Computed values

C3Ge3Si4Sn2 in Pmm2 (ε_biax = -1% in the (010) plane) was studied in DFT (LDA), where its density of states within about 0.4 eV of the Fermi level equals 0.068 states/eV per atom.
Within DFT-PBEsol, InPd8Sn2 in C2/m (constrained to the Au8InSn2 lattice) is found to have a density of states within about 0.4 eV of the Fermi level of 0.495 states/eV per atom, a shear modulus (Hill average) of 19.53 GPa, a Young's modulus (Hill average) of 52.17 GPa, a Poisson's ratio (Hill average) of 0.336, a longitudinal speed of sound in a polycrystal of 2.840 km/s and a transverse speed of sound in a polycrystal of 1.413 km/s.
Within DFT (r2SCAN), IrMn2O4 in Cmmm is found to have a density of states within about 0.4 eV of the Fermi level of 0.322 states/eV per atom, a spin polarisation near the Fermi level of 74.98 % and a largest spin moment on one atom of 4.069 μB.
Within vdW-DF-cx, BaBi4Cd4S2Sr3 in Amm2 is found to have a density of states within about 0.4 eV of the Fermi level of 0.364 states/eV per atom.
Hf4NbS8Te2 in P3m1 (+2% axial strain in the [11-20] direction) was studied in SOGGA, where its density of states within about 0.4 eV of the Fermi level equals 0.306 states/eV per atom.
Within TM, MoTa3W2 in Cmmm (ε_biax = +1% in the (100) plane) is found to have a density of states within about 0.4 eV of the Fermi level of 0.785 states/eV per atom.
Within r2SCAN+D3(BJ), Pt3S3Se7V2 in P3m1 is found to have a density of states within about 0.4 eV of the Fermi level of 0.435 states/eV per atom, a spin polarisation near the Fermi level of 66.75 % and a largest spin moment on one atom of 1.590 μB.
Al5Fe6Ga in Cmmm (spins antiparallel between neighbouring (001) planes) was studied in DFT-PBEsol, where its density of states within about 0.4 eV of the Fermi level equals 1.219 states/eV per atom, its largest spin moment on one atom equals 0.712 μB and its energy relative to the ferromagnetic start equals 20.34 meV per Fe atom.